## 4H-silicon carbide (#186), C_Si–Si_C, 4H polytype, charge +1, spin 1/2, on the hexagonal site of C and the quasi-cubic site of Si, about Cs symmetry, nucleus: C with 3 C at 1.64 to 1.65 Å and 1 Si at 1.84 Å, part of the defect, 1.84 Å from the atom with the most spin
HSE06 results
isotropic ¹³C hyperfine coupling constant: -5.34 MHz
anisotropic ¹³C HFC A_aniso (A∥ = A_iso + 2A_aniso): 0.76 MHz
Voronoi atomic spin population ρ: 0.000 electrons
s-orbital spin population in the atom's PAW sphere: -0.001 electrons
site-projected net spin of p character (PAW sphere): -0.002 electrons

## carbon (C) (#227), Al_C–V_C, charge -2, spin 1/2, about C2h symmetry, nucleus: C with 4 C at 1.52 to 1.56 Å, 1.52 Å from the atom with the most spin, mean of 4 alike
PBEsol on HSE06 geometries results
remark: not a gapped ground state in this method
isotropic ¹³C hyperfine coupling constant: -3.33 MHz
anisotropic ¹³C HFC A_aniso (A∥ = A_iso + 2A_aniso): 1.32 MHz
Voronoi atomic spin population ρ: 0.007 electrons